First-principles data

formula	space group	system	theory	remark	formation energy [eV]
Ti4GeC2P	P-6m2	neutral Ti vacancy (V_Ti) (site 2 of 2), 32-atom cell, from the pure elements	r2SCAN+SOC	doubtful: it includes the strain energy of another functional's geometry	5.12
Sr2Au3Ga	Pmm2	neutral antisite Au on the Ga sublattice (Au_Ga), 24-atom cell, from the pure elements	r2SCAN meta-GGA	-	-0.20
Zr2S3	R-3	neutral H interstitial defect (H_i), 40-atom cell, Zr-rich	r2SCAN meta-GGA	-	0.54
Mo6PtGa	Pm-3	neutral Pt vacancy, 32-atom cell, from the pure elements	DFT (PBEsol)	-	4.34
CuCd2InSe4	Cm	neutral antisite Cu on the Cd sublattice (Cu_Cd) (site 1 of 2), 32-atom cell, from the pure elements	vdW-DF2	doubtful: it includes the strain energy of another functional's geometry	0.25
Al4NP3	Amm2	neutral Al vacancy (next to 4 P), 32-atom cell, from the pure elements	mBEEF	doubtful: it includes the strain energy of another functional's geometry	4.81
Sc3Si5	P31m	neutral H interstitial defect (H_i), 24-atom cell, Sc-rich	r2SCAN meta-GGA	-	0.26
Hf3NbAl2C2	P3m1	neutral C self-interstitial (C_i), 32-atom cell, from the pure elements	HSE06 hybrid DFT	doubtful: it includes the strain energy of another functional's geometry	1.52
In3GaTe3S	Cm	neutral antisite Ga on the S sublattice (Ga_S), 32-atom cell, from the pure elements	PET-OMat-S (machine-learned potential)	-	1.99
La3Pt7Ag2	C2/m	neutral Pt vacancy (V_Pt) (7-fold site), 36-atom cell, from the pure elements	r2SCAN meta-GGA	-	2.02
Ti4NiAgAl6	Imm2	neutral Ag-on-Ti antisite (next to 8 Al, 2 Ni and 2 Ti), 24-atom cell, from the pure elements	DFT-LDA	doubtful: it includes the strain energy of another functional's geometry	1.59
Ti4AlSiN2	P-6m2	neutral N vacancy (V_N), 32-atom cell, from the pure elements	r2SCAN+D3(BJ)-ATM	-	4.75
AcScTeO6	P312	neutral Li interstitial defect (Li_i), 27-atom cell, from the pure elements	DFT-LDA	doubtful: it includes the strain energy of another functional's geometry	-1.27
NbCo4Ni	F-43m	neutral antisite Nb on the Co sublattice (Nb_Co), 24-atom cell, from the pure elements	r2SCAN meta-GGA	-	1.09
Ca5CoO6	C2/m	neutral Ca interstitial, 36-atom cell, from the pure elements	SOGGA11	doubtful: it includes the strain energy of another functional's geometry	1.56
BaMg6Ga4	P-6m2	neutral Mg-on-Ga antisite (9-fold site), 33-atom cell, from the pure elements	r2SCAN meta-GGA	-	1.61
ZrMoN2	R-3	neutral antisite Mo on the Zr sublattice (Mo_Zr) (site 2 of 2), 48-atom cell, from the pure elements	OFR2	doubtful: it includes the strain energy of another functional's geometry	1.92
V5RhSi2	P-4m2	neutral vanadium vacancy (Vac_V) (site 1 of 2), 32-atom cell, from the pure elements	r2SCAN meta-GGA	-	2.41
MgScNi4	F-43m	neutral Ni vacancy (V_Ni), 24-atom cell, from the pure elements	r2SCAN meta-GGA	-	1.93
V6IrAl	Pm-3	neutral Ir vacancy (Vac_Ir), 32-atom cell, from the pure elements	r2SCAN meta-GGA	-	5.72
Ca4Y3ScTe8	R-3m	neutral Sc self-interstitial (Sc_i), 32-atom cell, from the pure elements	HSE06 hybrid DFT	doubtful: it includes the strain energy of another functional's geometry	2.79
Sr3Cu2Ge3	Cmcm	neutral Ge self-interstitial (Ge_i), 32-atom cell, from the pure elements	HSE06 hybrid DFT	doubtful: it includes the strain energy of another functional's geometry	0.29
LiSnS2	R-3m	neutral Li vacancy, 28-atom cell, from the pure elements	SG4	-	1.86
Mo3S3Se2Te	P3m1	neutral S vacancy (site 2 of 3), 36-atom cell, from the pure elements	r2SCAN+D3(BJ)	-	3.66
silicon (Si)	Ia-3	neutral O interstitial defect (O_i), 32-atom cell, from the pure elements	r2SCAN meta-GGA	doubtful: it includes the strain energy of another functional's geometry	-3.15
artroeite (H2PbAlO2F3)	-	neutral F self-interstitial (F_i), 36-atom cell, from the pure elements	MS0	doubtful: it includes the strain energy of another functional's geometry	0.18
HfZr4C5	C2/m	neutral C vacancy (V_C) (site 1 of 3), 30-atom cell, from the pure elements	r2SCAN+SOC	doubtful: it includes the strain energy of another functional's geometry	1.11
Zn6SSe2Te3	Pm	neutral Se vacancy (V_Se) (site 1 of 2), 24-atom cell, from the pure elements	DFT (PBEsol)	-	3.35
Cr2Ti2NbN5	I4mm	neutral Ti vacancy (V_Ti) (site 1 of 2), 50-atom cell, from the pure elements	SevenNet-l3i5 (machine-learned potential)	not the ground state	3.71
RbPbAs	P63mc	neutral Rb vacancy, 24-atom cell, from the pure elements	HSE06 hybrid DFT	doubtful: it includes the strain energy of another functional's geometry	1.82
In3Al5N8	Cm	neutral N vacancy (V_N) (site 1 of 8), 48-atom cell, from the pure elements	r2SCAN meta-GGA	-	3.30
TaNb3C4	Pm-3m	neutral C vacancy (next to 4 Nb and 2 Ta), 32-atom cell, from the pure elements	DFT (PBEsol)	doubtful	0.44